LuSi (space group Cmcm), 0.2 at.% excess Lu / RPBE + transition-state theory with r²SCAN vibrations (remark: the same calculation in r2SCAN missed its lab check on diffusion in compounds; a lower path may exist) / Arrhenius activation energy of the c-axis mass-transport diffusion coefficient of Lu (not the tracer coefficient) at 300 °C: 2.05 eV / log₁₀ of the c-axis Lu diffusivity for net mass transport (not the tracer diffusivity) in cm²/s at 100 °C: -32.2 / log₁₀ of the c-axis Lu diffusivity for net mass transport (not the tracer diffusivity) in cm²/s at 300 °C: -22.4 / log₁₀ of the c-axis Lu diffusivity for net mass transport (not the tracer diffusivity) in cm²/s at 400 °C: -19.8